| crystal | space group | functional | remark | magnetic moment [μB per atom] |
|---|---|---|---|---|
| Ca2CdSeS2 | Cmcm | r2SCAN+rVV10 | - | 0.0 |
| Ca2SF2 | P-3m1 | DFT (r2SCAN) | - | 0.0 |
| Ruddlesden-Popper Sr4Fe3O10 | - | DFT (r2SCAN) | the magnetic order is undecided | 0.7 |
| Sr2CaWO6 | Pmmn | r2SCANh | - | 0.0 |
| Fe7InN2 | Fm-3m | DFT (r2SCAN) | - | 1.8 |
| CdGaPS | R3m | DFT (r2SCAN) | - | 0.0 |
| BaAu3Sn4 | P4/mmm | r2SCAN+rVV10 | - | 0.0 |
| C14 Laves phase MgZn2 | - | DFT (r2SCAN) | - | 0.0 |